First-principles data

At the DFT (PBEsol) level, ScAuGa (space group P-6m2) shows a density of states within about 0.4 eV of the Fermi level of 0.500 states/eV per atom, a shear modulus (Hill average) of 54.59 GPa, a Young's modulus (Hill average) of 141.1 GPa, an elastic constant C11 of 227.1 GPa, an elastic constant C12 of 113.8 GPa and an elastic constant C13 of 59.24 GPa.
According to rigid-ion Morse (force field), ZnMgO$_2$ (space group Cm) has a volume of 12 Å³ per atom.
At the DFT (PBEsol) level, Mg3ZnV2O8 (space group R-3m) (-1.2% uniaxial strain along [0001]) shows a magnetic moment of 0.1 μB per atom.
According to rVV10, In$_2$PdRh (space group Fm$\bar{3}$m) has a volume of 18 Å³ per atom.